Calculated properties

We ran r2SCAN on monoclinic KSbO2 (space group C2/c) and found that its K-site Vzz is -2.98 ×10²¹ V/m², its K quadrupolar asymmetry parameter ηQ is 0.18, its size of the K NMR quadrupolar coupling CQ is 4.34 MHz, its highest pure quadrupole resonance frequency of potassium is 2.18 MHz, its Sb-site Vzz is -38.6 ×10²¹ V/m² and its Sb quadrupolar asymmetry parameter ηQ is 0.58.

When orthorhombic AuAg5 (space group Amm2) is calculated with r2SCAN, the E_f is -0.03 eV/atom.

When rhombohedral UIn2TlI6 (space group R3) is calculated with r²SCAN+U, the 300 K effective density of valence-band states NV is 2.4e+20 per cm³, the splitting between the top valence band and the next same-spin band is 0.01 eV and the energy offset to the valence-band maximum of the other spin channel is 0.55 eV.

We ran r2SCAN on orthorhombic HfMgN2 (space group Pnma) and found that its elastic shear modulus is 81.7 GPa, its E is 211 GPa, its Poisson ratio (ν) is 0.29, its ρ_calc is 7.38 g cm⁻³, its bulk modulus under hydrostatic loading is 164 GPa and its universal anisotropy index (5G_V/GR + KV/KR − 6) is 2.2.

We ran r2SCAN on cubic CdNaRb2F6 (space group Fm-3m) and found that its magnetic moment on the cadmium atom is 0.21 Bohr magnetons and its magnetic moment on the fluorine atom is 0.14 Bohr magnetons.

When rhombohedral Co2Ra2CsF9 (space group R3m) is calculated with r²SCAN+U, the density-of-states mass of conduction electrons is 21 m_e, the CB effective density of states at 300 K is 2.4e+21 per cm³, the energy of the next same-spin conduction band above the lowest conduction band is 0.87 eV, the separation between the spin-up and spin-down conduction band minima is 0.02 eV, the density of states effective mass of holes is 26 m_e and the 300 K effective density of valence-band states NV is 3.3e+21 per cm³.

We ran r2SCAN on monoclinic Zr3Ba2O8 (space group C2/m) and found that its mean net atomic charge of Ba from Bader analysis is 1.62 e, its mean net atomic charge of Zr from Bader analysis is 2.62 e and its mean net atomic charge of O from Bader analysis is -1.39 e.

When orthorhombic Ag2Si2O5 (space group Pbcn) is calculated with r²SCAN shifted to the HSE06 gap, the n (E ∥ a, λ = 589 nm) is 1.77, the RI at 589 nm (along b) is 1.82 and the c-axis refractive index at 589 nm is 1.75.

When tetragonal Rh2TiZr3 (space group P4mm) is calculated with r2SCAN, the Ti-site Vzz is 1.27 ×10²¹ V/m², the Ti quadrupolar asymmetry parameter ηQ is 0.00, the size of the Ti NMR quadrupolar coupling CQ is 7.57 MHz and the highest pure quadrupole resonance frequency of titanium is 1.62 MHz.

We ran r²SCAN+rVV10 on K3FeSe3 (space group P21/c) and found that its density-of-states mass of conduction electrons is 14 m_e, its CB effective density of states at 300 K is 1.3e+21 per cm³, its energy of the next same-spin conduction band above the lowest conduction band is 0.00 eV, its hole effective mass is 11 m_e, its density of states effective mass of holes is 7.4 m_e and its 300 K effective density of valence-band states NV is 5e+20 per cm³.

When triclinic ReHCl6 (space group P-1) is calculated with r²SCAN+rVV10, the average Bader volume per Re atom is 12.5 Å3, the average Bader volume per H atom is 2.5 Å3 and the average Bader volume per Cl atom is 27.3 Å3.

We ran r²SCAN+U on orthorhombic FeCs2O4 (space group Pnma) and found that its elastic shear modulus is 12.4 GPa, its E is 32.0 GPa, its Poisson ratio (ν) is 0.30, its ρ_calc is 4.36 g cm⁻³, its bulk modulus under hydrostatic loading is 26.0 GPa and its universal anisotropy index (5G_V/GR + KV/KR − 6) is 0.00.